Calculated properties

When monoclinic K5AuCl4(010) (C2/m, no. 12) (8.9 Å slab) is calculated with r²SCAN+rVV10, the ionisation energy is 5.0 eV. When the (010) surface of La2NiSb (Pnma) (9.0 Å film) is calculated with r2SCAN, the specific surface energy is 1.1 J/m². When a Mn-on-W substitution (next to 6 Si, 2 Ti and 4 W) in orthorhombic W2Ti3V3Si8 (Pmm2, no. 25) (site fraction 1/4) is calculated with HSE06 (remark: doubtful: it relaxed to a cell whose proportions differ from the given one's by over 8%), the substitutional energy is 1.6 eV. We ran HISS on the (010) surface of Ga2V2O7 (C2/m) (8.5 Å film) and found that its CBM depth below vacuum is 4.3 eV. When a Pb-on-Ti substitution in gamma-titanium monoaluminide (site fraction 1/16) is calculated with r2SCAN, the electronic density of states near the Fermi level (within about 0.4 eV) is 0.742 states/eV per atom. When orthorhombic W2CoPt4Cu (Pmmm, no. 47) is calculated with PBEsol, the electronic density of states near the Fermi level (within about 0.4 eV) is 1.187 states/eV per atom and the highest spin moment of any atom is 1.355 μB. We ran r²SCAN+SOC on Y substituting for Ca in Ca2Pd3Zn (R-3m) (1 in 8) and found that its substitutional energy is -0.2 eV. We ran HSE06 on a neutral Sc vacancy (next to 7 Ag, 1 Cu and 6 Sc) in Sc6Ag5Cu (Immm) (24-atom cell) and found that its electronic density of states near the Fermi level (within about 0.4 eV) is 0.635 states/eV per atom.